Computed values

According to HISS, a missing As atom near the interface of Al2O3 on In0.5Ga0.5As(001) terminated by cations (at 7.9 Å into In0.5Ga0.5As off interface 1, the cation-terminated In0.5Ga0.5As (001) upper face bordering Al2O3, with bonds to 2 Ga and 2 In) (remark: one site in one model; one charge is only metastable; the same calculation in HSE06 missed its lab check) has a +1/0 trap level above the In0.5Ga0.5As valence band edge of 0.97 eV.